Simulation summary

With r2SCAN, we obtain for rhombohedral EuSeO<sub>3</sub> [R3m] a maximum magnetic moment on an individual atom of 6.80 μ_B, a volume magnetization μ<sub>0M</sub> of 1.04 T and a magnetic energy difference ΔE = E<sub>other</sub> − E<sub>FM</sub> (lowest-energy other order) of 2 meV per magnetic atom. With PBE, we obtain for hexagonal GdPdZn [P-62m] a maximum magnetic moment on an individual atom of 6.97 μ_B, a volume magnetization μ<sub>0M</sub> of 0.00 T, an absolute DOS spin polarization at E<sub>F</sub> of 0.0 % and a magnetic energy difference ΔE = E<sub>other</sub> − E<sub>FM</sub> (lowest-energy other order) of -10 meV per magnetic atom. With r2SCAN, we obtain for hexagonal Yb<sub>7</sub>As<sub>3</sub> [P6<sub>3</sub>mc] a maximum magnetic moment on an individual atom of 0.19 μ_B, a volume magnetization μ<sub>0M</sub> of 0.11 T, an absolute DOS spin polarization at E<sub>F</sub> of 12 % and a magnetic energy difference ΔE = E<sub>other</sub> − E<sub>FM</sub> (lowest-energy other order) of 39.4 meV per magnetic atom. With r²SCAN+U, we obtain for tetragonal lithium nickel oxide (LiNiO<sub>2</sub>) [I4<sub>1</sub>/a] (remark: the magnetic order is undecided) a maximum magnetic moment on an individual atom of 0.99 μ_B and a volume magnetization μ<sub>0M</sub> of 0.17 T. Calculations on Na2FeO3 [C2/c] with r²SCAN+U yield a maximum magnetic moment on an individual atom of 3.14 μ_B, a volume magnetization μ<sub>0M</sub> of 0.00 T and a magnetic energy difference ΔE = E<sub>other</sub> − E<sub>FM</sub> (lowest-energy other order) of -67.5 meV per magnetic atom. With r2SCAN, we obtain for rhombohedral Ti<sub>2</sub>Co<sub>4</sub>TlIn [R-3m] a maximum magnetic moment on an individual atom of 1.44 μ_B, a volume magnetization μ<sub>0M</sub> of 0.00 T, an absolute DOS spin polarization at E<sub>F</sub> of 0.0 % and a magnetic energy difference ΔE = E<sub>other</sub> − E<sub>FM</sub> (lowest-energy other order) of -75 meV per magnetic atom. With r2SCAN, we obtain for Cu2MnGa [Fm-3m] a maximum magnetic moment on an individual atom of 3.80 μ_B, a volume magnetization μ<sub>0M</sub> of 0.88 T, an absolute DOS spin polarization at E<sub>F</sub> of 10 % and a magnetic energy difference ΔE = E<sub>other</sub> − E<sub>FM</sub> (lowest-energy other order) of 50 meV per magnetic atom. With r²SCAN+U, we obtain for orthorhombic manganese(II) iodide (MnI<sub>2</sub>) [Pnnm] a maximum magnetic moment on an individual atom of 4.64 μ_B, a volume magnetization μ<sub>0M</sub> of 0.00 T and a magnetic energy difference ΔE = E<sub>other</sub> − E<sub>FM</sub> (lowest-energy other order) of -8 meV per magnetic atom. When MnI2 (CdI2 type, P-3m1) is measured, the ordered moment is 4.6 μB (for Mn, helimagnetic phase).